Calculated properties

1. amorphous SiO2 with 4.1 OH per nm², bis(cyclopentadienyl)dihydridomolybdenum adsorbed on a full inhibitor layer of (dimethylamino)trimethylsilane (bound by SiMe3(NMe2) + H* → SiC3H9* + C2H7N; 2.8 per nm²), less one molecule per cell,, 1.45 nm² cell: HSE06-D3(BJ)//r²SCAN+rVV10 (remark: not checked against measurements; one patch of a glass that a learned potential made; the slab has a lower form) molecular adsorption energy, E(surface + molecule) − E(surface) − E(molecule) -0.81 eV